Computed values

| Formula | System | Theory | Remark | Result |
|---|---|---|---|---|
| non-crystalline Ga-Zn oxide of metal composition Ga:Zn = 5:1 | O atom (neighbours Ga at 1.80 Å (which has 4 O), Ga at 1.85 Å (5 O), Ga at 1.88 Å (5 O)), pristine structure from quench run 4, 1 eV line broadening, absolute energy scale set by the measured peak of ZnO | r2SCAN with half a core hole | such values missed their lab check; a learned potential made the glass | photon energy at which the O K-edge absorption cross section first reaches 0.25 Mb 532.96 eV; absorption-weighted mean photon energy ⟨E⟩ at the O K edge from 528 to 548 eV 540.03 eV; photon energy of the 1st of 4 absorption maxima at the oxygen K edge 534.8 eV; O K-edge XAS peak position (peak 2 of 4) 538.3 eV; O K-edge XAS peak energy E_peak (3rd of 4) 540.6 eV; X-ray absorption peak energy Ep (O K edge, 4th of 4 peaks) 545.5 eV |
| amorphous Ga-Zn oxide (Ga:Zn = 2:1) | O atom (neighbours Ga at 1.85 Å (which has 4 O), Ga at 1.88 Å (5 O), Ga at 1.93 Å (4 O); 2.61 Å from the defect) at an O vacancy (charge 0; the missing O was bonded to 2 Ga and 1 Zn; nearest metals Ga at 1.4 Å, Zn at 1.7 Å, Ga at 1.8 Å, Zn at 3.3 Å and Ga at 3.5 Å), 1 eV broadening, energy scale calibrated to ZnO's measured peak | LAK with a full core hole on r2SCAN geometries | such values missed their lab check; a learned potential made the glass | photon energy at which the O K-edge absorption cross section first reaches 0.25 Mb 532.42 eV; absorption-weighted mean photon energy ⟨E⟩ at the O K edge from 528 to 548 eV 538.96 eV; photon energy of the 1st of 3 absorption maxima at the oxygen K edge 534.6 eV; O K-edge XAS peak position (peak 2 of 3) 537.1 eV; O K-edge XAS peak energy E_peak (3rd of 3) 541.5 eV |